Within r2SCAN, the Mg-In-Sn compound Mg4InSn4 (space group I4/m) is found to have a calculated band gap with SOC of 0.00 eV.